Within rev-vdW-DF2, InSbSe (Pnma, #62) is found to have a formation energy of -0.30 eV per atom.
Within r2SCAN with the coupling to phonons, Ti3GaO (Cmcm, #63) (spin-orbit: if heavy) is found to have a Sommerfeld coefficient γ in r2SCAN, with any correction for spin-orbit coupling of 12.43 mJ/(mol K²).
Mg2Ge2As3P (C2, #5) was studied in r2SCANh, where its electronic permittivity equals 8.93, its lowest optical vibration at Γ equals 85 cm⁻¹ and its highest vibration at Γ, with the longitudinal shift equals 388 cm⁻¹.
A (0001) slab of NaPb3O6 (R3, #146) was studied in r2SCAN+rVV10, where its surface energy equals 0.39 J/m².
Sn5Te6 (C2/m) was studied in DFT-r2SCAN, where its bulk modulus equals 34 GPa.
Within DFT-r2SCAN, a (201) slab of Ba2ZnGe2O7 (P-42_1m, #113) is found to have a surface energy of 0.85 J/m².
LiBC (I4/mcm, #140) was studied in DFT-HSE06, where its calculated band gap equals 1.34 eV.
TiO2 (P2_1/m, #11) was studied in DFT-HSE06, where its calculated band gap equals 4.04 eV. Experiment gives TiO2 (phase not stated) a band gap of 3.2 eV (bulk).
Within Boltzmann equation in r2SCAN, Cu4TiSe4 (P-43m) (temperature: 300) is found to have a mean lattice thermal conductivity in r2SCAN at 300 K of 3.37 W/(m K), a lattice thermal conductivity in its worst direction at 300 K by the Boltzmann equation in r2SCAN of 3.37 W/(m K), a ratio of the best direction's lattice thermal conductivity to the worst's at 300 K by the Boltzmann equation in r2SCAN of 1.00, a mean width of the phonons, as a share of their frequency, at 300 K by the Boltzmann equation in r2SCAN of 3.20 % and a share of the lattice thermal conductivity that is tunnelling between modes at 300 K by the Boltzmann equation in r2SCAN of 3.11 %.
Within r2SCAN+rVV10, Dy2Se2S (Immm, #71) is found to have a largest acousto-optic figure of merit for longitudinal sound of 40.22 10⁻¹⁵ s³/kg, a largest Brillouin figure n⁷p²/ρv of 1257.8 10⁻⁹ m² s/kg, a change of the mean refractive index with pressure of 25.94 10⁻³ per GPa and a largest stress-optic coefficient of 16.31 per TPa.
Within Boltzmann equation in r2SCAN, ZnBe3Te4 (P-43m, #215) is found to have a ratio of the best direction's lattice thermal conductivity to the worst's at 300 K by the Boltzmann equation in r2SCAN of 1.00, a lattice thermal conductivity in its worst direction at 300 K by the Boltzmann equation in r2SCAN of 24.37 W/(m K), a mean width of the phonons, as a share of their frequency, in r2SCAN at 300 K of 0.5 % and a mean lattice thermal conductivity at 300 K by the Boltzmann equation in r2SCAN of 24.37 W/(m K).
A (11-1) slab of HfNb5C4 (C2/m, #12) was studied in DFT-r2SCAN, where its surface energy equals 2.62 J/m².